First-principles data

HSE06@PBE gives trigonal F6Li2Zr a theoretical Eg of 9.37 eV.
HSE06@PBE predicts that SrSn2O3 [P21/m] has a theoretical Eg of 1.90 eV.
revTPSS predicts that AgLiSn2 [P-3m1] (at 2 GPa) has a theoretical Eg of 0.00 eV.
GGA-PBEsol gives Au6InSn [P4/mmm] a theoretical Eg of 0.00 eV.